Simulation summary

Calculations on TlOsBr₆ (R3̄m) (+1.5% uniaxial strain along [11-20]) with r2SCANh yield a largest spin moment on one atom of 2.100 μB.